Formula	Case	Functional	Remark	ETS − E(gas-phase reactant) [eV]
elementary step SiCl3OCH(CH3)2* → CH3CH(CH3)O* + SiCl3* over the Si termination of C49-TiSi2(021) indexed with a < c < b	-	RPBE//rev-vdW-DF2	a lower path, on which other bonds change too, may exist	2.09
reaction Ir(EtCp)(chd)* → Ir(cyclo[C(CHCH3)CHCHCHCH])(chd)* + H* on Ir(111) precovered with 5.0 O per nm²	1.61 nm² cell, chd: 1,3-cyclohexadiene	rev-vdW-DF2	this method missed its lab check on clean surfaces' barriers; any barrier to entering the layer is left out	-0.67